First-principles data

Ta$_{6}$Te$_{3}$S (space group Amm2, No. 38) | rVV10 | density of states N(E) averaged over approximately E$_{F}$ ± 0.4 eV 0.586 states/eV per atom | Voigt–Reuss–Hill shear modulus 27.82 GPa | VRH Young's modulus 72.75 GPa | Γ-point frequency of the computational cell's topmost phonon branch 286.1 cm⁻¹ | mixing energy relative to Ta$_{3}$Te$_{2}$ and Ta$_{3}$S$_{2}$ in the I4/mmm structure 5.586 meV/atom | Poisson's ratio (Hill) 0.308
ZrCuGe$_{2}$ (space group P4/nmm, No. 129) | r2SCAN+rVV10 | ΔE$_{f}$ -0.54 eV atom⁻¹
W$_{3}$Fe$_{5}$ (space group P4/mmm, No. 123), at 4.5 GPa | DFT-r2SCAN | density of states N(E) averaged over approximately E$_{F}$ ± 0.2 eV 0.520 states/eV per atom | spin polarisation in the vicinity of the Fermi level 13.76 % | maximum local spin moment 2.434 μ_B
SrCaSn$_{2}$Te$_{4}$ (space group P2/m, No. 10) | DFT-PBEsol (remark: doubtful) | low-frequency dielectric constant 33.3
MgAl$_{2}$SnO$_{6}$ (space group R3, No. 146) | SevenNet-l3i5 (machine-learned potential) | ΔE$_{f}$ -2.51 eV atom⁻¹
HfZrCoNi (space group Amm2, No. 38), +2% biaxial strain in the (001) plane | DFT-r2SCAN | length of lattice vector a 4.140 Å | unit cell dimension b 3.280 Å | cell parameter along the c axis 9.532 Å | mass density 9.939 g/cm^3 | mean nearest-neighbour distance 2.623 Å | minimum distance from Zr to its nearest neighbors 2.648 Å
HfWTi2C4 (space group Pmmm) | optPBE-vdW | ΔE$_{f}$ -0.77 eV atom⁻¹
Pb$_{2}$CdSnTe$_{4}$ (space group P4mm, No. 99), -1.6% biaxial strain in the (110) plane | DFT-r2SCAN (remark: without LO-TO splitting) | highest phonon wavenumber at q = 0 (without LO–TO splitting) 127 cm⁻¹